crystal; case; method; remark; result
amorphous HfO2 surface with an F coverage of 6.7 nm⁻²; etch step *HfF4 + HCl(g) → *HfF4-Cl + H (on 1 O), where Cl is shared with Hf (HCl splitting its H-Cl bond), initial Hf site coordination: 3 O at 1.96/2.03/2.03 Å + 4 F at 2.16/2.18/2.25/2.43 Å, A_cell = 1.19 nm²; RPBE//r2SCAN+rVV10; "not checked against measurements; one patch of a glass that a learned potential made; one site of one small amorphous model; other bonds change too; the product isn't quite the equation's; the surface is metastable, as it has a lower form"; reaction energy relative to the separated reactants -0.50 eV
OH-terminated amorphous SiO2 (4.1 OH nm⁻²); "reaction O-H* + O-SnI3* → (O)2SnI2* + HI (later ligand exchange; following O-H* + SnI4 → O-SnI3* + HI; the grafted Sn is bonded to one O of the surface), simulation box cross-sectional area: 1.45 nm2"; r2SCAN+rVV10; "not checked against measurements; one patch of a glass that a learned potential made"; "energy of the separated products relative to the initial state 1.42 eV; ΔE to the adsorbed products (before desorption) 1.08 eV; desorption energy E_des of the gaseous product 0.35 eV"
amorphous ZrSiO4; reaction Si-O + H2 → Si-H + H-O of one molecule with one Si-O bond, at one 1.65 Å bond picked as typical, with the attacked Si bonded to 4 O, and the leaving O to 1 Si and 2 Zr at angles of 98° and 139° to the bond; rev-vdW-DF2 on r2SCAN+rVV10 geometries; "the same calculation in r2SCAN+rVV10 missed its lab check on reaction energies; a learned potential made the glass; the search is unsure in glasses with a metal; the attacked bond doesn't fully break"; net reaction energy E_rxn (reference: molecule in vacuum and empty glass matrix, negative values favorable) 1.72 eV
Zr2Al2O7 with an amorphous structure; reaction Al-O + H2 → Al-H + H-O of one molecule with one Al-O bond, for one 1.81 Å Al–O bond chosen for a low-energy transition state, attacked Al bonded to 5 O, leaving O bonded to 1 Al and 2 Zr at 101° and 125° to that bond; r2SCAN on r2SCAN+rVV10 geometries; "the same calculation in r2SCAN+rVV10 missed its lab check on reaction energies; a learned potential made the glass; other bonds change too; the search is unsure in glasses with a metal; the attacked bond doesn't fully break"; net reaction energy E_rxn (reference: molecule in vacuum and empty glass matrix, negative values favorable) 1.11 eV